Simulation summary

[transition-state theory on optB88-vdW//r²SCAN+rVV10] Ru(0001), with a quarter layer of O in hcp hollows (2×2), reaction Hf(NMe2)4 → C8H23HfN4* + H* (by C-H scission, on the surface's metal atoms; Hf(NMe2)4 = tetrakis(dimethylamido)hafnium) at a full inhibitor layer of (dimethylamino)trimethylsilane (bound by SiMe3(NMe2) → SiC3H9* + C2H6N*; 1.1 per nm²), less one molecule per cell,, 1.76 nm² cell, gas at 10 Pa (remark: not checked against measurements; with estimated vibrations): Arrhenius activation energy Ea with the adsorbed state as initial state, T = 250 °C = 0.79 eV, log10 of the forward rate constant from the adsorbed state (s⁻¹) at 250 °C = 5.5, log kb (base 10, backward reaction, s⁻¹) at 250 °C = 6.3, lg of the reactive collision probability at the surface at 250 °C = 0.0
[transition-state theory on ωB97M-V//r²SCAN+rVV10] OH-terminated amorphous HfO2 (6.7 OH nm⁻²), reaction OH* + OctSH → C8H17S* + H2O (OctSH = 1-octanethiol), 2.39 nm² supercell, gas pressure 10 Pa (remark: r2SCAN+rVV10 missed its lab check on sticking probabilities; a lower path may exist; one patch of a glass that a learned potential made): Arrhenius activation energy Ea with the adsorbed state as initial state, T = 250 °C = 0.65 eV, log10 of the forward rate constant from the adsorbed state (s⁻¹) at 250 °C = 5.9, log kb (base 10, backward reaction, s⁻¹) at 250 °C = 10.5, lg of the reactive collision probability at the surface at 250 °C = -0.7
[transition-state theory on HSE06-D3(BJ)//r²SCAN+rVV10] amorphous MoO3 with 4.1 OH per nm² (a model of molybdenum's native oxide), carrying the product of O-H* + Ru(EtCp)(dmpd) → O-Ru(EtCp)* + Hdmpd, reaction Ru(EtCp)* + H2 → RuH(EtCp)* + H* (with that H on an atom that held the fragment), 1.46 nm² supercell, gas pressure 10 Pa (remark: not checked against measurements; from a constrained structure, not a true saddle; one patch of a glass that a learned potential made; the precursor's own reaction is doubtful; with estimated vibrations): Arrhenius activation energy Ea with the adsorbed state as initial state, T = 250 °C = 0.75 eV, log10 of the forward rate constant from the adsorbed state (s⁻¹) at 250 °C = 3.6, log kb (base 10, backward reaction, s⁻¹) at 250 °C = 1.8, log10 of the forward turnover frequency in s⁻¹ at 250 °C, neglecting the reverse reaction = -3.3
[transition-state theory on HSE06-D3(BJ)//r²SCAN+rVV10] Ge(100)-(2×1):H with one H per dimer atom, reaction Ge-H* + Ru(tmm)(CO)3 → Ge-Ru(CO)3(tmm·H)* (Ru(tmm)(CO)3 = tricarbonyl(trimethylenemethane)ruthenium), 1.28 nm² supercell, gas pressure 10 Pa (remark: r2SCAN+rVV10 missed its lab check on sticking probabilities): Arrhenius activation energy Ea with the adsorbed state as initial state, T = 250 °C = 1.55 eV, log10 of the forward rate constant from the adsorbed state (s⁻¹) at 250 °C = -1.2, log kb (base 10, backward reaction, s⁻¹) at 250 °C = -7.4, lg of the reactive collision probability at the surface at 250 °C = -13.9